Simulation summary

According to r2SCAN, Br-doped wurtzite CdS (P6₃mc) with Br on 2.78% of the S sites (5.5×10²⁰ cm⁻³) (neutral dopant in a periodic supercell, lattice parameters fixed at undoped r2SCAN+rVV10 values, 3m site symmetry) (remark: not checked against measurements) has a mean nearest-neighbor distance of Br of 2.833 Å, a shortest nearest-neighbor distance of Br of 2.826 Å, a longest nearest-neighbor distance of Br of 2.855 Å, a displacement of Br from the lattice site of 0.01 Å and a mean nearest-neighbor distance of the replaced atom in the undoped host of 2.534 Å.